O$_3$PbRu (Pm-3m, #221); WC; density of states within about 0.2 eV of the Fermi level 0.603 states/eV per atom; spin polarisation near the Fermi level -3.19 %; largest spin moment on one atom 0.806 μB
Mg5Co9P7 (P-6), +2% uniaxial strain along [0001]; DFT (PBEsol); lattice constant a 9.037 Å; lattice constant c 3.642 Å; density 5.600 g/cm³; mean distance to the nearest neighbour 2.274 Å; shortest distance from Mg to its first shell of neighbours 2.465 Å; longest distance from Mg to its first shell of neighbours 3.113 Å
Zr5SiN8 (F-43m); r2SCAN+rVV10; mean electron effective mass 0.31 electron masses
K2P4S7 (C2/c); PET-OMAD-S (machine-learned potential); formation energy -0.47 eV per atom
EuN2Sn (P3m1); MACE-MPA-0 (machine-learned potential); bulk modulus 67 GPa
Mo3ReS8 (Pm); GFN1-xTB (tight binding) (remark: doubtful: it relaxed to a cell whose proportions differ from the given one's by over 8%); volume 17.5 Å³ per atom
BaHfZn$_2$ (P4/mmm, #123), uniaxial [110] strain of +2%; DFT (PBE); density of states within about 0.2 eV of the Fermi level 0.648 states/eV per atom; uniaxial stress, positive in tension 1.831 GPa
C$_5$Si$_3$ (P-43m, #215); PET-OMat-S (machine-learned potential) (remark: without LO-TO splitting); highest zone-center phonon frequency 876 cm⁻¹
Pb6S3SeTe2 (P2/m), +3% biaxial strain in the (001) plane; PET-OMat-S (machine-learned potential); energy relative to the unstrained cell 9.497 meV/atom; mean in-plane stress, positive in tension 1.653 GPa
SiSn (Cm), -1.5% biaxial strain in the (001) plane; PET-OMAD-S (machine-learned potential); volume 26.1 Å³ per atom
Bi2TiAlO6 (P4/mmm); MACE-MPA-0 (machine-learned potential); shear modulus (Hill average) 78.08 GPa; Young's modulus (Hill average) 201.4 GPa; elastic constant C11 276.5 GPa; elastic constant C12 91.33 GPa; elastic constant C13 118.0 GPa; elastic constant C33 228.6 GPa
Al$_4$AsP$_2$Sb (Pmm2, #25), pressure: 1.5 GPa; DFT (PBE) (remark: doubtful); static dielectric constant 11.5